DFT results

Crystal, Space group, Method, Remark, Result
YCo2Ge2, Fmmm, HISS, -, volume 15 A^3/atom
ordered Cd0.5Hg0.5Be2S3, "P3m1, no. 156", PET-OMat-S (machine-learned potential), without LO-TO splitting, highest optical phonon frequency at Γ 629 cm^-1
TaNb2, Cmcm, DFT (PBEsol), -, incompressibility 191 GPa
BaGa4La, "P6/mmm, no. 191", rev-vdW-DF2, -, N(E) within ~0.2 eV of EF 0.590 states/eV per atom